r²SCAN+D3(BJ) run on Ga₃Se₂S (P3m1), biaxially strained by +1.5% in the (0001) plane, cell otherwise fixed finished: mean electron effective mass = 0.20 m_e
LDA run on Bi₂SiN₂O₂ (P3̄m1), lattice fixed to that of Bi₂CN₂O₂ (remark: doubtful: the gap is so narrow that the bands may be inverted) finished: mean electron effective mass = 0.55 m_e
r²SCAN+rVV10 run on SnPtS4 (P3m1) finished: mean electron effective mass = 0.53 m_e
rVV10 run on C₆H₂B₂Br₂Se₄ (P1̄), lattice fixed to that of C₆H₂B₂Cl₂Se₄ finished: mean electron effective mass = 1.33 m_e
GLLB-SC run on ZrAg₃KSe₂S₂ (Cmm2), biaxially strained by +3% in the (001) plane, cell otherwise fixed finished: mean electron effective mass = 0.32 m_e
HSE06 run on Li2SnF6 (P321) finished: mean electron effective mass = 0.75 m_e
rSCAN run on CH₂As₄ (P1) (remark: doubtful) finished: mean electron effective mass = 0.35 m_e
LDA run on Zn₂CdMgS₄ (R3m) finished: mean electron effective mass = 0.17 m_e